Computed values

## β2-F6Na2Th (10-10), 5.2 Å thick layer
OFR2 results
remark: doubtful: it includes the strain energy of another functional's geometry
surface energy: 0.37 J/m2

## Au6Cu5 (space group Immm), (001) surface, 11.8 Å film
PBEsol results
surface energy: 1.37 J/m2

## N2VZr2 (1 1 0) (space group C2/m, No. 12), 16.4 Å thick layer
LDA results
remark: doubtful: it includes the strain energy of another functional's geometry
surface energy: 3.14 J/m2

## ZnAl (space group P4/nmm), (100) surface, 12.7 Å film
PBEsol results
surface energy: 1.03 J/m2

## SbScTe (0 0 1) (space group Pnma, No. 62), 14.5 Å thick layer
PBEsol results
surface energy: 0.64 J/m2

## Au8Sn (1 1 0) (space group I4/mmm, No. 139), 12.5 Å thick layer
PBEsol results
surface energy: 1.14 J/m2

## NaGeP (space group P63mc), (11-20) surface, 5.4 Å film
PBEsol results
surface energy: 0.54 J/m2

## δ-lithium aluminium oxide (1 1 0), 8.2 Å thick layer
PBEsol+D3(BJ) results
remark: doubtful: it includes the strain energy of another functional's geometry
surface energy: 2.93 J/m2